Computed values

At the hybrid DFT (HSE06) level, the (100) surface of Pb2CdSSe2 (space group Imm2) (10.3 Å film) (remark: doubtful) shows a vacuum work function of 4.46 eV. At the WC level, the (110) facet of tetragonal MgYAu2 (space group #123) (t_film = 7.2 Å) shows a vacuum work function of 3.48 eV. At the DFT (r2SCAN) level, the (0001) facet of rhombohedral Ru2Co5 (space group #166) (t_film = 14.2 Å) shows a vacuum work function of 5.35 eV. According to DFT (LDA), the (010) facet of orthorhombic Nb2W2Mo (space group #42) (t_film = 4.5 Å) has a vacuum work function of 4.37 eV. At the DFT (PBEsol) level, the (101) surface of Hf5MnRh4 (space group P4/mmm) (9.4 Å film) shows a vacuum work function of 3.88 eV. At the DFT (r2SCAN) level, the (110) surface of Nb2RhAu2 (space group Immm) (9.3 Å film) shows a vacuum work function of 4.80 eV. According to optB88-vdW, the (010) facet of orthorhombic Sc6Au5Ga (space group #65) (t_film = 14.3 Å) has a vacuum work function of 3.35 eV. According to DFT (r2SCAN), the (100) facet of orthorhombic SrPtAuAl5 (space group #44) (t_film = 6.2 Å) has a vacuum work function of 3.98 eV.